DFT results

Compound, Space group, Case, Theory, Formation energy [eV/atom], observed
MgAl2H8, "P-3m1, no. 164", -, r²SCAN, -0.08, formation enthalpy -23.1 kcal/mol
Bi6Cd3Te2Cl8, "P-1, no. 2", spin-unpolarized, r²SCAN+rVV10, -0.86, -
HfCoAs2, "P-3m1, no. 164", -, r²SCAN, -0.65, -
YV2Si2, "I4/mmm, no. 139", -, GGA-PBE, -0.63, -
RbPaS3, P63/mmc, -, r²SCAN+rVV10, -1.76, -
(NH4)2B4O7·H2O, C2, -, r²SCAN, -1.46, -
KCu2F5, Pmc21, -, r²SCAN, -2.09, -
Cs2SeS2, "Cmc21, no. 36", -, GGA-PBE, -0.84, -